Calculated properties

Formula & Space group & Case & Method & Remark & E_surf [J/m^2] \\
\hline
MgBeZnTe3 & P3m1 & (11-20) surface, 6.4 Å film & MACE-MPA-0 (machine-learned potential) & - & 0.23 \\
Mn4ZnGaC2 & P-6m2 & (11-20) surface, 7.1 Å film & HSE06 & doubtful: it includes the strain energy of another functional's geometry & 1.86 \\
PbClI (100) & P4/nmm & 11.8 Å film & LDA & doubtful: it includes the strain energy of another functional's geometry & 0.35 \\
Pt4In (001) & Imma & 20.8 Å film & rev-vdW-DF2 & doubtful: it includes the strain energy of another functional's geometry & 2.00 \\
BaCuBiSe3 (010) & P2_1/m & 4.2 Å film & HSE06 & - & 0.34 \\
Fe3RhCo2 (110) & P4/mmm & 4.0 Å film & HISS & doubtful: it includes the strain energy of another functional's geometry & 2.48 \\
Ni2AuIn (10-10) & P6mm & 5.8 Å film & PET-OMat-S (machine-learned potential) & - & 1.13 \\
Bi2SSe2 (100) & Pnma & 11.5 Å film & r2SCAN+D3(BJ)+SOC & doubtful: it includes the strain energy of another functional's geometry & 0.27 \\
MgZnGa (11-20) & P-6m2 & 10.8 Å film & PET-OMat-S (machine-learned potential) & - & 0.67 \\
Sr2SnS3 (001) & C2/c & 11.9 Å film & SG4 & doubtful: it includes the strain energy of another functional's geometry & 0.43 \\
LaPdIn & P-62m & (10-10) surface, 13.1 Å film & PET-OMat-S (machine-learned potential) & - & 0.91 \\
WMnFeAl & F-43m & (110) surface, 6.2 Å film & HSE06 & doubtful: it includes the strain energy of another functional's geometry & 1.86 \\
Sn3Si6C (010) & Imm2 & 3.9 Å film & optB88-vdW & doubtful: it includes the strain energy of another functional's geometry & 0.87 \\
cotunnite HfO2 (010) & - & 8.2 Å film & r2SCAN & - & 1.52 \\
Nb2WMo & P4/mmm & (110) surface, 4.5 Å film & PET-OMat-S (machine-learned potential) & - & 2.51 \\
Ba2In2Bi2P & C2/m & (010) surface, 8.6 Å film & HSE06 & doubtful: it includes the strain energy of another functional's geometry & 0.42 \\